Crystal & Space group & Method & Splitting between the top valence band and the next same-spin band [eV] \\
\hline
FeRhTeO$_6$ & P4$_2$nm, tetragonal & r²SCAN+U & 0.00 \\
Fe(SeO$_4$)Cl & P4/nmm, tetragonal & r²SCAN+U & 0.00 \\
Na$_6$AmO$_6$ (sodium americium oxide) & R-3, rhombohedral & r²SCAN & 0.00 \\
Cu2NpBr6 & P21/c & r²SCAN+rVV10 & 0.00 \\